First-principles data

carbon (space group Fd-3m), Cu_C center by HSE06 (remark: this method missed its lab check) -> maximum stable charge state 1 e, lowest stable charge state q -2 e